Calculated properties

RuPtAl4 [R-3m]
functional: GGA-PBEsol
formation energy: -0.6 eV/atom

Hf₂ZrNbN₃ [R3m]
functional: GGA-PBEsol
lowest optical phonon frequency at Γ (imaginary shown as negative): 58.45 cm⁻¹

(112̄0) CuZnOS surface [P3m1], 6.6 Å thin film
functional: PBEsol+DMFT
largest local d moment surviving at long times in the paramagnet: 0.054 μB
max. d-shell μ_inst: 0.588 μB

CuGeO3, sheet
functional: r2SCAN+rVV10
E_vac − E_CBM: 5.7 eV